DFT results

formula  symmetry  system  functional  remark  directionally averaged hole effective mass (harmonic mean) [m0]
HfSSe  P3m1  atomically thin sheet, 1L  DFT (LDA)  -  0.180
BaSr<sub>2</sub>Ti<sub>3</sub>O<sub>9</sub>  P-3m1  -  DFT (r2SCAN)  doubtful  1.172